Computed values

Task: estimate the r2SCAN+rVV10 result for BiHg3SeS3Br (Pm).
Answer: computed minimum direct band gap 1.13 eV